Computed values

SOGGA run on C3I6 [P-1] (remark: doubtful) finished: orientationally averaged effective hole mass (harmonic average) = 1.104 m_0
r2SCAN+rVV10 run on GeAt2 [P63mc] finished: orientationally averaged effective hole mass (harmonic average) = 1.073 m_0